First-principles data

## CuBiSe2 [P3m1]
PET-OMat-S (machine-learned potential) results
remark: doubtful: it includes the strain energy of another functional's geometry
ΔHf: -0.10 eV per atom
measured: CuBiSe2 (phase not stated): formation enthalpy -105.9 kJ/mol, or -0.2744 eV/atom (298 K, EMF)

## CuFePt2F12 [#2]
DFT-r2SCAN results
remark: doubtful: it includes the strain energy of another functional's geometry
ΔHf: -1.79 eV per atom

## Ag3SbO3 [#217]
DFT (LDA) results
remark: doubtful: it includes the strain energy of another functional's geometry
ΔHf: -0.54 eV per atom

## SrCaPI [#25]
optB88-vdW results
ΔHf: -1.32 eV per atom